DFT results

According to PBEsol + Kubo-Greenwood, O atoms dispersed at random in the lattice interstices of Co [P63/mmc] (6.2 per 100 host sites, ferromagnetic initial configuration, static lattice, directionally averaged) (remark: not checked against measurements) has a spin-up residual resistivity (spin parallel to the initial moments) of 170 uOhm cm and a spin-down residual resistivity (spin antiparallel to the initial moments) of 110 uOhm cm.